DFT results

the reaction SiHF* → SiF* + H* on Pt(111) / rev-vdW-DF2 (remark: the saddle is mainly another motion than the bond's breaking) / d$_{TS}$(Si-H), breaking bond 1.53 Å / abs(ν$_{imag}$) at the TS, rigid slab 127 1/cm / Bader charge on the adsorbate in the transition state (net) 1.02 e / ΔZPE‡ (forward) -0.03 eV
rearranged amorphous HfO$_{2}$ with F, recoil ejection of O from the surface, single trajectory, O bonded to 2 Hf atoms of the slab and 2.49 Å lower than the highest atom, given 13.32 eV of kinetic energy along the outward normal, 1.19 nm² supercell, T = 0 K / r2SCAN molecular dynamics (remark: a learned potential made the glass) / E$_{⊥}$(O) at t = 45.45 fs 2.11 eV / E$_{⊥}$(O) at t = 56.44 fs 1.85 eV